formula; space group; system; experiment; method; bulk modulus [GPa]
LiBaAs; P63/mmc; -; -; DFT-PBEsol; 39
AlBN2; P-4m2; -; -; PET-OMAD-S (machine-learned potential); 262
GaAlBAs3; P3m1; -; -; DFT-PBEsol; 82
YMg; R-3m; -; YMg (Pm-3m): bulk modulus 42 GPa (Voigt average from measured stiffnesses); DFT-PBEsol; 43
RuTi; Pm-3m; on the lattice of RuAl; -; DFT-PBEsol; 311
chalcopyrite CuAlTe2; -; -; -; DFT-PBEsol; 58
WNb2CN2; P-6m2; -; -; DFT-r2SCAN; 326
NbMo2; I4/mmm; -; -; DFT-r2SCAN; 240
Al2BP3; P3m1; -; -; DFT-PBEsol; 98
SrAlGeH; P3m1; +1% (0001) biaxial strain; -; DFT-PBEsol; 49
bcc Mo; -; -; bulk modulus 267 GPa (isothermal, pressure derivative fixed from ultrasonics, diamond anvil cell XRD); DFT-PBEsol; 281
RhCuAl; F-43m; -; -; DFT-r2SCAN; 150
zinc-blende AlAs; F-43m; uniaxial [001] strain of -0.5%; unstrained AlAs (zincblende, F-43m): bulk modulus 77 GPa; DFT-PBEsol; 73
WMoC; I-4m2; -; -; DFT-PBEsol; 318
ordered NaMg0.75Zn0.25As; I-42m; -; -; DFT-PBEsol; 36
K3IO; Pm-3m; -; -; DFT-PBEsol; 21